Computed values

DD-PBE0 on HSE06 geometries gives a nitrogen–gallium divacancy (VN–VGa) in gallium nitride (charge +1, spin 1/2, about C1 symmetry, nucleus: Ga with 4 N at 1.94 to 1.95 Å, 3.5 Å from the atom with the most spin) a quadrupole coupling eQVzz/h of ⁶⁹Ga of -2.27 MHz and a net spin on the atom (in its Voronoi cell) of -0.001 electrons.